Computed values

Tl2BaTiF8 (P2/m) was studied in DFT-r2SCAN, where its r2SCAN gap without the coupling equals 3.14 eV.

Within DFT-r2SCAN, C16H8F6O6S2 (P-1) is found to have a r2SCAN gap without the coupling of 1.97 eV.